r2SCAN gives the rhombohedral perovskite LAO (011̄2) surface a r2SCAN energy change on adsorption of H₂ without dissociation of -0.16 eV.